Simulation summary

With PET-MAD-S 1.6 (machine-learned potential), we obtain for Au3AsS3 in R3c an elastic constant C44 of 12.66 GPa, a highest zone-centre vibration of the computed cell of 366.3 cm⁻¹, a Poisson's ratio (Hill average) of 0.347, a longitudinal speed of sound in a polycrystal of 2.267 km/s, a transverse speed of sound in a polycrystal of 1.097 km/s and an elastic Debye temperature of 130.7 K.